First-principles data

cubic perovskite sodium magnesium fluoride by hybrid DFT (HSE06) -> calculated minimum direct energy gap 8.80 eV, calculated fundamental gap including spin–orbit effects 8.34 eV